DFT results

With DFT (r2SCAN), we obtain for a single oxygen vacancy with an added NH unit near the amorphous HfO<sub>2</sub>/amorphous In<sub>2</sub>O<sub>3</sub> heterointerface (within non-crystalline In<sub>2</sub>O<sub>3</sub>, 1.3 Å from interface no. 1) (remark: one site in one model; one charge is only metastable; the glass itself may hold the carrier; the passivant doesn't stay bonded at the defect; the defect moves or rebonds away from this site; a nearby site is lower; a lower state of another sort isn't counted; includes a wider rearrangement of the stack; an unsure charge correction; its depth differs with its charge; the same calculation in HSE06 missed its lab check) a transition level above valence band of amorphous In2O3 (+5/+4) of 2.02 eV.